Ba2TiO3(TeO3) (R3) | r2SCAN (remark: without LO-TO splitting) | top optical phonon 782 cm-1
tin molybdenum fluoride SnMoF6 (C2/m) | r2SCAN+U (remark: has imaginary modes; without LO-TO splitting) | top optical phonon 605 cm-1
cesium chromium fluoride Cs2CrF6 (Fm-3m) | r2SCAN+U (remark: without LO-TO splitting) | top optical phonon 600 cm-1
ordered Mg0.5Hg0.5Se (Pmn21) | r2SCAN+rVV10 (remark: without LO-TO splitting) | top optical phonon 299 cm-1
LaWO4Cl (Pnma) | r2SCAN (remark: without LO-TO splitting) | top optical phonon 985 cm-1
Rb3KTl4Cl8 (R-3m) | r2SCAN+rVV10 (remark: without LO-TO splitting) | top optical phonon 157 cm-1
bismuth magnesium telluride Bi2MgTe4 (R-3m) | r2SCAN+rVV10 (remark: without LO-TO splitting) | top optical phonon 215 cm-1
copper magnesium tin selenide (P-42m) | r2SCAN (remark: without LO-TO splitting) | top optical phonon 305 cm-1
Ba7Hf(BO3)6 (R-3) | r2SCAN (remark: without LO-TO splitting) | top optical phonon 1318 cm-1
intermetallic LaCoIn5 (P4/mmm) | r2SCAN (remark: without LO-TO splitting) | top optical phonon 180 cm-1
Ca3Mn2Si3O12 (I41/a) | r2SCAN+U (remark: without LO-TO splitting) | top optical phonon 995 cm-1
intermetallic ScFe6Ga6 (Immm) | r2SCAN (remark: without LO-TO splitting) | top optical phonon 312 cm-1